Q: What does PET-OMat-S (machine-learned potential) give for Cr1 Na6 S4 (space group P6_3mc) (remark: without LO-TO splitting)?
A: The highest-frequency Γ mode without LO–TO splitting is 280 cm⁻¹.

Q: What does HSE06 give for F6 Ir1 Zn1 (space group P-31c) (remark: without LO-TO splitting)?
A: The highest-frequency Γ mode without LO–TO splitting is 660 cm⁻¹.

Task: estimate the PBEsol result for ordered Zr2CTe0.5Se0.5 (space group P-6m2) (remark: without LO-TO splitting).
Answer: highest-frequency Γ mode without LO–TO splitting 548 cm⁻¹

Task: estimate the PBEsol result for CsCuBr2 (space group P4/nmm) (remark: without LO-TO splitting).
Answer: highest-frequency Γ mode without LO–TO splitting 189 cm⁻¹

Q: What does MACE-MPA-0 (machine-learned potential) give for Al2 Ba1 Mn2 (space group I4/mmm) (remark: doubtful: it relaxed to a cell whose proportions differ from the given one's by over 8%; without LO-TO splitting)?
A: The highest-frequency Γ mode without LO–TO splitting is 268 cm⁻¹.

Q: What does LDA give for H5NCl2 (space group Imm2) (remark: without LO-TO splitting)?
A: The highest-frequency Γ mode without LO–TO splitting is 3074 cm⁻¹.

Task: estimate the SevenNet-l3i5 (machine-learned potential) result for Cd2 Fe3 Zn1 (space group P4/mmm) (remark: without LO-TO splitting).
Answer: highest-frequency Γ mode without LO–TO splitting 245 cm⁻¹

Task: estimate the MACE-MPA-0 (machine-learned potential) result for ordered Mg0.5Hg0.25Zn0.25S (space group R3m) (remark: without LO-TO splitting).
Answer: highest-frequency Γ mode without LO–TO splitting 358 cm⁻¹

Q: What does PET-MAD-S 1.6 (machine-learned potential) give for Be2 Mg2 Te5 Zn1 (space group R3m) (remark: without LO-TO splitting)?
A: The highest-frequency Γ mode without LO–TO splitting is 326 cm⁻¹.

Task: estimate the r2SCAN result for ordered HgS0.25Se0.5Te0.25 (space group P-4m2) (remark: without LO-TO splitting).
Answer: highest-frequency Γ mode without LO–TO splitting 220 cm⁻¹

Task: estimate the PET-OMat-S (machine-learned potential) result for Ti2CdCl4 (space group C2/m) (remark: without LO-TO splitting).
Answer: highest-frequency Γ mode without LO–TO splitting 384 cm⁻¹

Task: estimate the PET-OMat-S (machine-learned potential) result for Al2 Ge1 Ru12 (space group I4/m) (remark: without LO-TO splitting).
Answer: highest-frequency Γ mode without LO–TO splitting 291 cm⁻¹